a mean-field microkinetic model on rev-vdW-DF2 (worse than guessing on published processes) gives Ir-on-Ir(111) thermal ALD (pulse sequence: Ir(acac)3, O₂, NH₃) (doses: 10 Pa for 2 s then 100 Pa for 10 s then 100 Pa for 10 s, with 5 s purges, acac: acetylacetonate) (remark: this model missed its lab check; the model has no sink for the precursor's carbon, so any that stays limits growth; self-limited growth) a net Ir growth per cycle (200 °C) of 0.93 atoms/nm² and a net Ir growth per cycle (300 °C) of 0.68 atoms/nm².
rev-vdW-DF2 gives the reaction Ru(CH2CHCHCH2)(PhEt)(g) + 13/2 HCHO(g) → Ru(s) + 6 C2H2(g) + 13/2 CO(g) + 17/2 H2(g) (PhEt: ethylbenzene) (remark: this method missed its lab check, putting depositions too far uphill) an electronic reaction energy of 16.64 eV, a reaction free energy with each gas at 1 bar (200 °C) of 5.40 eV, a reaction free energy with each gas at 1 bar (300 °C) of 3.48 eV and a reaction free energy with each gas at 1 bar (400 °C) of 1.55 eV.
optB88-vdW//rev-vdW-DF2 predicts that the reaction AlH2(Cp)* → AlH(Cp)* + H* on Al/Ir-terminated IrAl(110) (remark: the same calculation in rev-vdW-DF2 missed its lab check; a bond is so stretched that an adsorbate may be little more than its pieces; the saddle has no imaginary mode on a rigid slab) has an activation barrier from the adsorbed reactant of 0.28 eV.
r2SCAN+rVV10 gives fluorinated bixbyite In2O3(111), with 3.4 bridging F per nm², after adsorbing 0.6 HF per nm² (1.78 nm² cell) a number of broken back bonds in the cell of 0.0.
rev-vdW-DF2 gives a SiH₃SiHSiH₃ surface species on the mixed Ni–Si termination of NiSi(111) with cyclopentadienyl (Cp) preadsorbed at an areal density of 1.9 nm⁻² (supercell area of 1.54 nm²) a shortest bond from adsorbate Si to surface Si of 2.37 Å, a longest Si-H bond length within the adsorbate of 1.51 Å and a longest Si-Si bond length within the adsorbate of 2.36 Å.
r2SCAN+rVV10 gives a surface Mo atom (bonded to 10 Mo, and to F of the adsorbate; 0.1 Å above the adsorbate-free surface's top heavy atom; one of 5 alike) beside intact adsorbed WF6 on bare Mo(110) (coverage 0.89 per nm²) (remark: partly dissociated, with a bond stretched by over 18%; at best metastable, as a reacted form is lower) a shortest bond length Mo-Mo of 2.69 Å, a longest bond length Mo-Mo of 3.33 Å and a bond length Mo-F (to the adsorbate) of 2.18 Å.
HSE06 ΔSCF on r2SCAN+rVV10 geometries predicts that a surface O atom (bonded to 2 Al, and to Ta of the adsorbate; level with the adsorbate-free surface's top heavy atom) beside the adsorbed product of the step O-H* + TaCl5 → O-TaCl4* + HCl on hydroxyl-covered (0001) face of alpha-Al₂O₃ bearing 15.3 bridged OH groups per square nanometre (0.73 nm⁻² coverage) (remark: its lab check passed, but had no case like this; the product may have lower forms) has a core-level O 1s binding energy (from the vacuum level of the adsorbate-free surface, calibrated to one measured line) of 534.66 eV and a core-level O 1s binding-energy shift (relative to the substrate's own line) of 0.50 eV.
r²SCAN gives a Zn atom (bonded to 4 O; 3.14 Å from the defect) at an O vacancy holding one H (charge +1; as H on metal; the missing O was bonded to 1 Ga and 3 Zn; nearest metals Ga at 1.8 Å, Zn at 1.9 Å, Zn at 2.4 Å, Zn at 3.0 Å and Zn at 3.2 Å) in amorphous Ga-Zn oxide (Ga:Zn = 1:2) (remark: such values missed their lab check; a learned potential made the glass) a quadrupole coupling C_Q of ⁶⁷Zn of -24.5 MHz and a field-gradient asymmetry η of 0.84.